| Compound | Symmetry | Method | Alloy formation enthalpy from the Fm-3m parent compounds CdO and MgO [meV/atom] |
|---|---|---|---|
| ordered Mg0.5Cd0.5O | P4/mmm | DFT (PBE) | 133.4 |